DFT results

rev-vdW-DF2 gives an ordered monolayer of the sulfonic acid C18H38O3S (R-SO3H → RSO3* + H*, R = octadecyl, H* on a surface anion) on adsorbate-free anatase TiO₂(101) (coverage 2.58 molecules nm⁻², 1 per surface cell) a number of gauche defects in the tails of 0 per cell, a mean count of surface attachment bonds of 2 per molecule and an average length of the bonds between the molecule's oxygen and surface titanium of 2.09 Å.
rev-vdW-DF2 gives an ordered monolayer of the alkyne C6H10 (R-C≡CH → RCC* + ½ H2, R = butyl) on bare Cu(111) (4.55 molecules per nm², 1 per cell) a number of gauche defects in the tails of 0 per cell, a mean count of surface attachment bonds of 3 per molecule and an average length of the bonds between the molecule's carbon and surface copper of 2.04 Å.
rev-vdW-DF2 gives an ordered monolayer of the amine C8H19N (R-NH2 → RNH2*, R = octyl) on bare W(110) (4.04 molecules per nm², 2 per cell) a number of gauche defects in the tails of 0 per cell, a mean count of surface attachment bonds of 1 per molecule and an average length of the bonds between the molecule's nitrogen and surface tungsten of 2.31 Å.
rev-vdW-DF2 gives an ordered monolayer of the amine C12H27N (R-NH2 → RNH2*, R = dodecyl) on bare Mo(110) (4.09 molecules per nm², 2 per cell) a number of gauche defects in the tails of 0 per cell, a mean count of surface attachment bonds of 1 per molecule and an average length of the bonds between the molecule's nitrogen and surface molybdenum of 2.33 Å.